A zirconium atom occupying a cadmium lattice site (Zr_Cd) in zinc-blende cadmium monosulfide [F-43m, No. 216] was studied in HSE, where its nearest-neighbor Zr-S distance (charge state +2) equals 2.42 Å, its off-center displacement of Zr (charge state +2) equals 0.04 Å, its nearest-neighbor Zr-S distance (charge state +1) equals 2.49 Å and its off-center displacement of Zr (charge state +1) equals 0.04 Å.
H-adatom-decorated Zr_Mo in isolated 1L 2H-MoS2 was studied in HSE (remark: the same atoms are lower as another defect; such sites, shapes and spins missed their lab check), where its Zr–S bond length to the nearest neighbor (q = -1) equals 2.50 Å, its net atomic charge of Zr from Bader analysis, charge state -1 equals 1.87 e, its H–S bond length to the nearest neighbor (q = -1) equals 1.35 Å, its H height above the top atomic layer in charge state -1 equals 1.25 Å and its net atomic charge of H from Bader analysis, charge state -1 equals 0.06 e.
Within HSE, H-adatom-decorated Zr_W in isolated 1L 2H-WS2 (remark: the same atoms are lower as another defect; such sites, shapes and spins missed their lab check) is found to have a Zr–S bond length to the nearest neighbor (q = +1) of 2.48 Å, a net atomic charge of Zr from Bader analysis, charge state +1 of 1.90 e, a H–S bond length to the nearest neighbor (q = +1) of 1.35 Å, a H height above the top atomic layer in charge state +1 of 1.26 Å, a net atomic charge of H from Bader analysis, charge state +1 of 0.10 e and a μ_spin, net, at charge 0 of 1 μ_B.